First-principles data

- Cu2Te in #59: DFT-r2SCAN magnetic moment per atom 0.00 μB/atom
- MgBe7Te8 in #216: r²SCAN+rVV10 ρ_calc 4.84 g/cm^3, ΔE vs. competing phases 48 meV atom⁻¹, cohesive energy (E_coh) 3.55 eV/atom
- Sr3PbSeS3 in #129: G0W0@r²SCAN, with spin-orbit coupling where it matters, at 300 K G0W0 hole density-of-states effective mass 0.85 m_e
- koechlinite (Bi2MoO6): DFT-r2SCAN computed direct band gap 2.43 eV
- Ba4SrFeRu2O12 in P4: r²SCAN+U ρ_calc 6.29 g/cm^3, ΔE vs. competing phases 34 meV atom⁻¹
- Mg4NiO5 in #166, temperature: 300: Boltzmann equation in r²SCAN+U (remark: without scattering by spins) lowest directional κL at 300 K (r2SCAN+U, phonon BTE) 13.50 W m⁻¹ K⁻¹
- mattagamite (CoTe2): DFT-r2SCAN magnetic moment per atom 0.33 μB/atom
- InSn3As in #31: r²SCAN, with independent particles imaginary part of the film's refractive index at 365 nm 2.63, film RI at 365 nm 3.67
- (10-14) BaLa2Si2S2 surface in #166: DFT-r2SCAN work function φ 2.85 eV
- Ac3Pd4 in #148: DFT-r2SCAN magnetic moment per atom 0.00 μB/atom
- Cu2MgSnSe4 in #82: DFT-HSE06 computed direct band gap 0.97 eV, computed band gap in the presence of spin-orbit coupling 0.89 eV
- (31-1) Y4ZrRh2N surface in #15: DFT-PBEsol work function φ 3.02 eV
- MgCr2O4 in #227: r²SCAN+U shear modulus 77 GPa, tensile modulus 202 GPa
- Ba3Dy2Ag2O5Te2 in #139: r²SCAN+rVV10 ΔHf -2.59 eV/atom
- CsZnScS3 in #63: DFT-PBEsol (remark: with a line 88% as strong at 216 cm⁻¹) phonon frequency with the largest IR intensity 196 cm-1
- Rb7NbBi2Sb2 in #31: r²SCAN+rVV10 ΔHf -0.47 eV/atom